Computed values

TlErF$_{4}$ in Cmcm, no. 63 by r2SCAN meta-GGA → Tl 6s PDOS per atom integrated over occupied states 1.9, centroid of the occupied Tl 6s PDOS (E$_{VBM}$ = 0) -1.64 eV, Tl 6p PDOS per atom integrated over occupied states 0.3, centroid of the occupied Tl 6p PDOS (E$_{VBM}$ = 0) -2.46 eV, Er 5d PDOS per atom integrated over occupied states 1.0, centroid of the occupied Er 5d PDOS (E$_{VBM}$ = 0) -3.52 eV
Mn$_{3}$FeRh$_{12}$ in P4/mmm, no. 123 by r2SCAN meta-GGA → Mn 3d PDOS per atom integrated over occupied states 5.5, occupied Mn 3d band centre relative to E$_{F}$ -2.81 eV, Fe 3d PDOS per atom integrated over occupied states 6.4, occupied Fe 3d band centre relative to E$_{F}$ -3.60 eV, Rh 4d PDOS per atom integrated over occupied states 8.3, occupied Rh 4d band centre relative to E$_{F}$ -2.82 eV
KAmS$_{2}$ in R$\bar{3}$m, no. 166 by r2SCAN+rVV10 → K 3p PDOS per atom integrated over occupied states 6.0, occupied K 3p band centre relative to E$_{F}$ -13.88 eV, Am 6d PDOS per atom integrated over occupied states 2.0, Am 5f PDOS per atom integrated over occupied states 6.4, occupied Am 5f band centre relative to E$_{F}$ -0.93 eV, S 3p PDOS per atom integrated over occupied states 4.7
K2RhNp3O12 in P1 by r2SCAN+U → K 3p PDOS per atom integrated over occupied states 6.0, centroid of the occupied K 3p PDOS (E$_{VBM}$ = 0) -12.81 eV, Rh 4d PDOS per atom integrated over occupied states 6.8, centroid of the occupied Rh 4d PDOS (E$_{VBM}$ = 0) -3.31 eV, Np 6d PDOS per atom integrated over occupied states 1.6, centroid of the occupied Np 6d PDOS (E$_{VBM}$ = 0) -3.93 eV
La$_{3}$CeO$_{4}$Cl$_{4}$ in Pmm2, no. 25 by r2SCAN+U → La 5d PDOS per atom integrated over occupied states 1.2, centroid of the occupied La 5d PDOS (E$_{VBM}$ = 0) -4.54 eV, La 4f PDOS per atom integrated over occupied states 0.2, centroid of the occupied La 4f PDOS (E$_{VBM}$ = 0) -3.61 eV, Ce 5d PDOS per atom integrated over occupied states 1.2, centroid of the occupied Ce 5d PDOS (E$_{VBM}$ = 0) -4.53 eV
La$_{3}$BiN in P$\bar{1}$, no. 2 by r2SCAN+rVV10 → La 5d PDOS per atom integrated over occupied states 1.9, occupied La 5d band centre relative to E$_{F}$ -2.04 eV, La 4f PDOS per atom integrated over occupied states 0.2, occupied La 4f band centre relative to E$_{F}$ -1.93 eV, Bi 6s PDOS per atom integrated over occupied states 1.6, occupied Bi 6s band centre relative to E$_{F}$ -10.85 eV
C$_{15}$H$_{13}$BrO$_{5}$S in P$\bar{1}$, no. 2 by r2SCAN+rVV10 → C 2p PDOS per atom integrated over occupied states 2.7, centroid of the occupied C 2p PDOS (E$_{VBM}$ = 0) -5.03 eV, H 1s PDOS per atom integrated over occupied states 0.7, centroid of the occupied H 1s PDOS (E$_{VBM}$ = 0) -5.58 eV, O 2p PDOS per atom integrated over occupied states 4.5, centroid of the occupied O 2p PDOS (E$_{VBM}$ = 0) -4.35 eV
C14H14O2S2 in C2/c by r2SCAN+rVV10 → S 3p PDOS per atom integrated over occupied states 4.0, centroid of the occupied S 3p PDOS (E$_{VBM}$ = 0) -2.75 eV
LaYCo8B2 in P6/mmm by r2SCAN meta-GGA → Co 3d PDOS per atom integrated over occupied states 7.8, occupied Co 3d band centre relative to E$_{F}$ -2.38 eV, B 2p PDOS per atom integrated over occupied states 2.7, occupied B 2p band centre relative to E$_{F}$ -4.19 eV
Sc$_{6}$Co$_{5}$Ni in Cmmm, no. 65 by r2SCAN meta-GGA → Sc 3d PDOS per atom integrated over occupied states 2.0, occupied Sc 3d band centre relative to E$_{F}$ -1.75 eV, Co 3d PDOS per atom integrated over occupied states 7.9, occupied Co 3d band centre relative to E$_{F}$ -1.68 eV, Ni 3d PDOS per atom integrated over occupied states 8.8, occupied Ni 3d band centre relative to E$_{F}$ -2.16 eV
Sc6Co2Ni in Immm by r2SCAN meta-GGA → Sc 3d PDOS per atom integrated over occupied states 1.9, occupied Sc 3d band centre relative to E$_{F}$ -1.46 eV, Co 3d PDOS per atom integrated over occupied states 8.0, occupied Co 3d band centre relative to E$_{F}$ -1.81 eV, Ni 3d PDOS per atom integrated over occupied states 8.8, occupied Ni 3d band centre relative to E$_{F}$ -1.97 eV
Sc$_{2}$CO in R$\bar{3}$m, no. 166 by r2SCAN meta-GGA → Sc 3d PDOS per atom integrated over occupied states 1.6, occupied Sc 3d band centre relative to E$_{F}$ -2.76 eV, C 2p PDOS per atom integrated over occupied states 3.5, occupied C 2p band centre relative to E$_{F}$ -1.56 eV, O 2p PDOS per atom integrated over occupied states 5.0, occupied O 2p band centre relative to E$_{F}$ -4.98 eV
V$_{4}$O$_{3}$F$_{9}$ in P1, no. 1 by r2SCAN+U → V 3d PDOS per atom integrated over occupied states 2.9, centroid of the occupied V 3d PDOS (E$_{VBM}$ = 0) -3.52 eV, O 2p PDOS per atom integrated over occupied states 4.6, centroid of the occupied O 2p PDOS (E$_{VBM}$ = 0) -3.96 eV, F 2p PDOS per atom integrated over occupied states 5.6, centroid of the occupied F 2p PDOS (E$_{VBM}$ = 0) -4.93 eV
BaPd$_{8}$As$_{4}$ in I4/m, no. 87 by r2SCAN meta-GGA → As 4p PDOS per atom integrated over occupied states 3.6, occupied As 4p band centre relative to E$_{F}$ -4.35 eV
LaPtP in P$\bar{6}$m2, no. 187 by r2SCAN meta-GGA → La 5d PDOS per atom integrated over occupied states 2.0, occupied La 5d band centre relative to E$_{F}$ -3.24 eV, La 4f PDOS per atom integrated over occupied states 0.2, occupied La 4f band centre relative to E$_{F}$ -2.29 eV, Pt 5d PDOS per atom integrated over occupied states 8.9, occupied Pt 5d band centre relative to E$_{F}$ -3.80 eV
Ba$_{6}$As$_{2}$IBr$_{3}$ in C2/m, no. 12 by r2SCAN+rVV10 → Ba 5p PDOS per atom integrated over occupied states 5.9, occupied Ba 5p band centre relative to E$_{F}$ -14.78 eV, As 4s PDOS per atom integrated over occupied states 1.8, occupied As 4s band centre relative to E$_{F}$ -10.03 eV, As 4p PDOS per atom integrated over occupied states 5.0, occupied As 4p band centre relative to E$_{F}$ -2.13 eV